{"compound": "amorphous InGaZnO4 (cooled at 270 K/ps)", "system": "O atom (of a hydroxyl; neighbours Zn at 2.06 Å (which has 4 O), In at 2.11 Å (5 O), Zn at 2.26 Å (5 O); H at 0.978 Å; 0.98 Å from the defect) at interstitial H (charge +1; as a hydroxyl; nearest metals Zn at 2.2 Å, Ga at 2.4 Å, Zn at 2.6 Å, Zn at 2.7 Å and In at 2.7 Å), 1 eV broadening, energy scale calibrated to ZnO's measured peak", "method": "r²SCAN with half a core hole", "remark": "not checked against measurements; a learned potential made the glass", "O K-edge absorption intensity at the top of peak 1 of 3 (as a cross section) [Mb]": 0.84, "O K-edge XAS peak cross-section (peak 2 of 3) [Mb]": 1.20, "O K-edge XAS peak height (absolute cross section, 3rd of 3 peaks) [Mb]": 1.00}
{"compound": "an adatom of Au on free-standing monolayer WSi2N4", "method": "dielectric-dependent range-separated hybrid r²SCAN", "remark": "a charge is only barely stable", "charge state with the lowest formation energy at midgap EF [e]": -1, "stable charge state, max. [e]": 1, "minimum stable defect charge q_min [e]": -1}
{"compound": "aluminum- and phosphorus-codoped HfO₂, space group Pbcn (No. 60), cation-site fractions 3.12% Al and 3.12% P", "system": "stress-free, Hf₃₀AlPO₆₄ SQS supercell, one configuration", "method": "HSE06 on r²SCAN+rVV10 geometries", "remark": "not checked against measurements; a more distorted form of the stress-free polar phase is lower", "energy above the polar orthorhombic phase (Pca2_1) [meV per formula unit]": -9.8}
{"compound": "ScAl", "space_group": "Pm3̄m", "system": "vacancy-assisted indium migration, In_Sc + V_Sc start, lowest-energy pair with In on the Al site, rich limits from the elemental phases or spontaneous vacancy formation, competing phases ignored", "method": "r2SCAN meta-GGA", "remark": "this method missed its lab check; the whole cell distorts, so it may depend on the cell's size; an upper bound; diffusion in real samples may be far faster", "Q with thermal equilibrium vacancies (Sc-rich limit) [eV]": 2.59, "Q with thermal equilibrium vacancies (Al-rich limit) [eV]": 1.61}